At the SevenNet-0 (machine-learned potential) level, orthorhombic BaSrMg3O5 in Imm2, #44 shows a volume of 14 Å³/atom. According to HSE06, tetragonal ordered Hf0.5Ti0.5O2 in I4_1md, #109 has a volume of 11 Å³/atom. At the r2SCAN level, trigonal NaLi2AcP2 in P-3m1, #164 shows a volume of 20 Å³/atom. At the N12-SX level, cubic MgHfRhGa in F-43m, #216 shows a volume of 17 Å³/atom. At the PBEsol level, LaScSe2 in P4/mmm shows a volume of 24 Å³/atom. At the PBEsol level, orthorhombic LaRh2Pt3 in Cmmm, #65 shows a volume of 18 Å³/atom. At the PET-MAD-S 1.6 (machine-learned potential) level, triclinic ordered Al0.75Ga0.25O in P1, #1 (uniaxial strain ∥ [001]: -2.4%) shows a volume of 15 Å³/atom. According to PBEsol, tetragonal TbRu2B2 in I4/mmm, #139 has a volume of 14 Å³/atom. At the SG4 level, tetragonal Al3PAs2 in I-4m2, #119 ((001) biaxial strain, ε = +2%) shows a volume of 22 Å³/atom. At the PBEsol level, orthorhombic NbMo3 in Immm, #71 shows a volume of 16 Å³/atom. At the PET-MAD-S 1.6 (machine-learned potential) level, tetragonal NbAlC in P4/nmm, #129 shows a volume of 13 Å³/atom. According to r2SCAN, tetragonal ZrRuAg2 in P4/mmm, #123 has a volume of 17 Å³/atom.